Calculated properties

When MgHgS2 (I41/amd) is calculated with PET-OMAD-S (machine-learned potential) (remark: without LO-TO splitting), the highest optical phonon frequency at Γ is 276 cm^-1. We ran MACE-MPA-0 (machine-learned potential) on InAu$_{2}$Mg$_{3}$ (P4/mmm, no. 123) (remark: without LO-TO splitting) and found that its highest optical phonon frequency at Γ is 244 cm^-1. We ran r2SCAN on Pb$_{4}$Se$_{3}$Te (R$\bar{3}$m, no. 166) (remark: without LO-TO splitting) and found that its highest optical phonon frequency at Γ is 146 cm^-1. We ran HSE06+D3(BJ) on ZrAg$_{2}$Cl$_{6}$ (R$\bar{3}$, no. 148) (-2% biaxial strain parallel to (0001)) (remark: without LO-TO splitting) and found that its highest optical phonon frequency at Γ is 338 cm^-1. We ran HSE06 on Ga$_{3}$Al$_{3}$InP$_{4}$Sb$_{3}$ (Cm, no. 8) (+1.5% biaxial strain parallel to (001)) (remark: without LO-TO splitting) and found that its highest optical phonon frequency at Γ is 415 cm^-1. We ran rVV10 on Sc$_{2}$Mg$_{2}$S$_{2}$Se$_{3}$ (P$\bar{3}$m1, no. 164) (using the Mg$_{2}$Ga$_{2}$S$_{2}$Se$_{3}$ cell parameters) (remark: without LO-TO splitting) and found that its highest optical phonon frequency at Γ is 472 cm^-1. When LuCsS$_{2}$O$_{8}$ (P$\bar{3}$m1, no. 164) is calculated with SevenNet-0 (machine-learned potential) (remark: without LO-TO splitting), the highest optical phonon frequency at Γ is 1205 cm^-1. We ran PET-OMat-S (machine-learned potential) on Sn$_{2}$PtCuSr (I$\bar{4}$m2, no. 119) (remark: without LO-TO splitting) and found that its highest optical phonon frequency at Γ is 176 cm^-1. We ran PET-OMat-S (machine-learned potential) on antiperovskite HgMn$_{3}$N (remark: not the ground state; without LO-TO splitting) and found that its highest optical phonon frequency at Γ is 520 cm^-1. We ran HISS on HgCd$_{2}$MgTe$_{4}$ (P$\bar{4}$2m, no. 111) (at 1 GPa) (remark: without LO-TO splitting) and found that its highest optical phonon frequency at Γ is 259 cm^-1. When Au$_{2}$Mo$_{3}$ (I4/mmm, no. 139) is calculated with SevenNet-l3i5 (machine-learned potential) (remark: without LO-TO splitting), the highest optical phonon frequency at Γ is 255 cm^-1. When InAlPSb (R3m) (-3.6% biaxial strain in the (0001) plane) is calculated with PBEsol (remark: without LO-TO splitting), the highest optical phonon frequency at Γ is 381 cm^-1.